DFT results

formula & space group & system & theory & remark & result \\
\hline
trirutile-type Al$_{2}$O$_{6}$Te & - & (1 0 0) surface plane, top layer 3 O, then Al$_{2}$Te & DFT (r2SCAN) & - & outward displacement of the outermost O atoms relative to the slab centre 0.11 angstrom \\
tetragonal Cu$_{4}$Si & I4/m, no. 87 & (1 1 0) surface plane, top layer a half layer of Si, then Cu & DFT (r2SCAN) & - & outward displacement of the outermost Si atoms relative to the slab centre -0.30 angstrom \\
cubic Cu$_{5}$Zr & F-43m, no. 216 & (1 1 0) surface plane, top layer a half layer of Cu, then ZrCu$_{3}$ & DFT (r2SCAN) & - & γ$_{surf}$ 1.90 J/m^2 \\
beta-GaTe & - & O-on-Te substitution (O$_{Te}$), in the growth that favours it most & r2SCAN+rVV10 with HSE06 band edges & - & defect formation energy at the valence band maximum (q = 0) 1.41 eV; defect formation energy at the valence band maximum (q = -1) 2.47 eV; defect formation energy at the valence band maximum (q = -2) 3.60 eV \\
scheelite-type MoO$_{4}$Sr & - & N-on-O substitution (N$_{O}$) & r2SCAN with HSE06 band edges & further charges may be stable & (0/1-) CTL above the VBM 2.45 eV; (0/1-) CTL below the CBM 2.79 eV \\
monoclinic C$_{8}$H$_{12}$Br$_{2}$O$_{4}$ & P2$_{1}$/c, no. 14 & H-site vacancy (V$_{H}$), site 4e at 0.31 0.06 0.48 & r2SCAN+rVV10 with HSE06 band edges & - & (1+/0) CTL above the VBM 1.32 eV; (1+/0) CTL below the CBM 4.36 eV; (0/1-) CTL above the VBM 3.04 eV; (0/1-) CTL below the CBM 2.65 eV \\
AgMg2InS4 & I-42m & Mg on In's site, in the growth that favours it most & r2SCAN with HSE06 band edges & - & ΔH$_{f}$ (E$_{F}$ = E$_{VBM}$ + E$_{g}$/2) 0.50 eV \\
Cu2IrO5 & C2/c & (132) surface, ending in Cu0.5O (out of Cu2IrO5) over Cu1.5IrO4 (out of Cu2IrO5) and Cu2IrO5 & DFT (r2SCAN) & - & outward displacement of the outermost Cu atoms relative to the slab centre -0.19 angstrom; outward displacement of the outermost O atoms relative to the slab centre -0.10 angstrom \\
CuAlTeSe & Cc & (010) surface, ending in AlTeSe over Cu & DFT (r2SCAN) & - & onset of empty surface states below the bulk CB edge 0.22 eV; average surface stress (f$_{xx}$ + f$_{yy}$)/2 (positive in tension) 0.5 N/m \\
orthorhombic AuKS$_{5}$ & Ibam, no. 72 & P-on-S substitution (P$_{S}$), site 16k at 0.21 0.18 0.11, in the growth that favours it most & r2SCAN with HSE06 band edges & - & defect formation energy at the valence band maximum (q = +1) 1.48 eV; defect formation energy at the valence band maximum (q = 0) 2.30 eV; defect formation energy at the valence band maximum (q = -1) 3.87 eV \\
monoclinic AgFO$_{3}$S & P2$_{1}$, no. 4 & Cd-on-Ag substitution (Cd$_{Ag}$), site 2a at 0.21 0.53 0.22 & hybrid DFT (HSE06) & - & (1+/1-) CTL above the VBM 3.52 eV; (1+/1-) CTL below the CBM 0.87 eV \\
trigonal Ba$_{3}$S$_{2}$Te & P-3m1, no. 164 & (10-11) surface plane, top layer a half layer of Ba, then S, Ba and Te, from the bulk band edges & r2SCAN+rVV10 & - & ionization potential (IP) 3.88 eV \\